{"compound": "monoclinic Ca₅Au₄", "space_group": "P2₁/c", "method": "r²SCAN", "bulk resistivity times mean free path along the axis where the product is largest [×10⁻¹⁶ Ω m²]": 30.7}
{"compound": "monoclinic La₆BiAs₅", "space_group": "C2/m", "method": "r²SCAN+rVV10", "bulk resistivity times mean free path along the axis where the product is largest [×10⁻¹⁶ Ω m²]": 491}